First-principles data

| Compound | Space group | Case | Method | Remark | Formation energy [eV/atom] |
|---|---|---|---|---|---|
| AuZn2Ag | No. 123 | - | TM | - | -0.14 |
| CuGaCl4 | No. 82 | - | PET-MAD-S 1.6 (machine-learned potential) | - | -1.12 |
| SrHfTeO6 | No. 149 | - | N12 | - | -2.39 |
| Sr2CoVO6 | Fm-3m | - | RPA@r2SCAN | - | -2.50 |
| B2 MnRh | - | - | DFT-PBEsol | - | -0.07 |
| RbPtO6I | No. 162 | - | DFT (LDA) | doubtful: it includes the strain energy of another functional's geometry | -0.78 |
| Cs2IrBr5 | No. 123 | - | WC | doubtful: it includes the strain energy of another functional's geometry | -1.14 |
| MnFe3Ga4 | No. 146 | - | PET-OMat-S (machine-learned potential) | - | -0.07 |
| RbLiRhF6 | No. 149 | - | DFT (LDA) | - | -2.34 |
| Ba2LaTaO6 | No. 148 | - | DFT-PBEsol | - | -3.21 |
| Si2CN4 | No. 41 | - | DFT (LDA) | doubtful: it includes the strain energy of another functional's geometry | -1.02 |
| ScIn3S6 | No. 155 | R32 order with 50% unlike pairs | DFT-PBEsol | - | -0.89 |
| CuGeF6 | No. 147 | - | DFT-PBEsol | doubtful | -1.91 |
| Sr4Ru2CoNiSi4 | No. 1 | - | r2SCAN+rVV10 | - | -0.54 |
| Ta3Sb4 | I4/mmm | - | DFT-HSE06 | doubtful: it includes the strain energy of another functional's geometry | -0.06 |
| Sr3MoS6 | No. 12 | - | DFT-HSE06 | - | -1.29 |
| Pb2ZnSe2Te | I-4m2 | - | MS-B86bl | doubtful: it includes the strain energy of another functional's geometry | -0.29 |
| In3AlN3As | No. 6 | - | DFT (LDA) | - | -0.36 |
| C3H5AuClN | No. 11 | - | SevenNet-l3i5+D3(BJ) (machine-learned potential) | - | -0.11 |
| IrCo2PdGa4 | No. 5 | - | DFT-PBEsol | - | -0.36 |
| WRu8 | No. 139 | - | DFT (LDA) | doubtful: it includes the strain energy of another functional's geometry | 0.10 |
| TiPtIn | No. 194 | - | DFT-HSE06 | doubtful: it includes the strain energy of another functional's geometry | -0.69 |
| ThCuNO | No. 129 | - | MACE-MPA-0 (machine-learned potential) | - | -1.63 |
| CuSnF6 | No. 163 | - | DFT-r2SCAN | - | -2.34 |